DFT results

Formula & Space group & Functional & Result \\
\hline
ZnAl & P6$_3$/mmc, hexagonal & r2SCAN+rVV10 & cell volume per atom 15.1 Å3/atom \\
Fe14BeZn & P4/mmm & r2SCAN & net magnetic moment μ 2.28 μB per atom \\